First-principles data

the hafnium gallium nitride Hf3GaN2 (Immm) was studied in SOGGA, where its formation energy from the elements equals -1.16 eV per atom.
Within r2SCAN, the La-Ni-Cu compound La2NiCu (Fm-3m) is found to have a formation energy from the elements of -0.15 eV per atom.
Within PBEsol, the tungsten aluminum selenide WAlSe4 (C2/m) is found to have a formation energy from the elements of -0.45 eV per atom.
Within LDA, NaAlSiTe4 (I-4) (remark: doubtful: it includes the strain energy of another functional's geometry) is found to have a formation energy from the elements of -0.32 eV per atom.
the Rh-Cu compound RhCu5 (P2/m) was studied in optB86b-vdW (remark: doubtful: it includes the strain energy of another functional's geometry), where its formation energy from the elements equals 0.03 eV per atom.
Within MACE-MPA-0 (machine-learned potential), BaZrPI (R3m) is found to have a formation energy from the elements of -1.05 eV per atom.
Within HSE06, BaIrGeO6 (P312) (remark: doubtful: it includes the strain energy of another functional's geometry) is found to have a formation energy from the elements of -1.55 eV per atom.
the copper mercury thallium selenide CuHg2TlSe4 (Cm) was studied in r2SCAN, where its formation energy from the elements equals -0.25 eV per atom.
Within LDA, the Mg-Au-Ga compound Mg4Au3Ga (R-3m) (remark: doubtful: it includes the strain energy of another functional's geometry) is found to have a formation energy from the elements of -0.53 eV per atom.
the Mo-Ni compound MoNi7 (P-6m2) was studied in HSE06, where its formation energy from the elements equals 0.23 eV per atom.
ordered In1.5Ga0.5S2Te (Cm) was studied in PBEsol, where its formation energy from the elements equals -0.41 eV per atom.
Within PBEsol, B2AsN (R3m) is found to have a formation energy from the elements of 0.01 eV per atom.
the chromium niobium oxide CrNbO3 (R-3c) was studied in r2SCAN, where its formation energy from the elements equals -2.26 eV per atom.
Na5H4F (R-3m) was studied in HSE06, where its formation energy from the elements equals -0.74 eV per atom.
Co2NiSi2 (R3m) was studied in r2SCAN, where its formation energy from the elements equals -0.32 eV per atom.
the lead silicide PbSi3 (P-4m2) was studied in MACE-MPA-0 (machine-learned potential), where its formation energy from the elements equals 0.29 eV per atom.
Ruddlesden–Popper La3Co2O7 was studied in r2SCAN, where its formation energy from the elements equals -2.77 eV per atom.
Within optB86b-vdW, the Co-Ni-Sn compound Co2NiSn (P4/mmm) is found to have a formation energy from the elements of 0.01 eV per atom.
Sc4CGa2 (I4/mmm) was studied in PBEsol, where its formation energy from the elements equals -0.56 eV per atom.
NaCo3O2F6 (P21/c) was studied in PBE+U, where its formation energy from the elements equals -2.09 eV per atom.
Within HSE06, Pb3Hg5S7Se (P3m1) (remark: doubtful: it includes the strain energy of another functional's geometry) is found to have a formation energy from the elements of -0.27 eV per atom.
ordered In0.6Al0.4As (R-3m) was studied in r2SCAN, where its formation energy from the elements equals -0.19 eV per atom.
Within PBEsol, Nb2PbC (P63/mmc) is found to have a formation energy from the elements of -0.37 eV per atom.
Within PBEsol, CuFe3PtNi (Pm) is found to have a formation energy from the elements of 0.01 eV per atom.